compound & symmetry & system & theory & result \\
\hline
InGa$_{2}$AlAs$_{4}$ & Pmm2 & $\mathrm{Fe_{Ga}}$ defect (site 1 of 2), 1 in every 8 substituted & HSE06 & computed width of the largest electronic gap close to E$_{F}$ 0.724 eV; computed energy separation between the highest filled and lowest empty states 0.724 eV; net spin magnetic moment per cell 5 Bohr magnetons; highest spin moment of any atom 3.754 Bohr magnetons \\
ScHfIrCu & F-43m & (110) surface, 11.4 Å film & r²SCAN+D3(BJ) & N(E) within ~0.2 eV of E$_{F}$ 0.644 states/eV per atom \\